Calculated properties

compound, symmetry, theory, result
Cd3Be3S2Se4, "P3m1, #156", AM05, hole mass (harmonic mean over directions) 0.451 m_e
Sr3Ca3Pt3AgAu2, "C2, #5", r2SCAN meta-GGA, density 7.806 g/cm³; mean distance to the nearest neighbour 2.959 Å; lattice constant a 9.955 Å; lattice constant b 11.15 Å; lattice constant c 6.125 Å; β of the conventional cell 113.1 °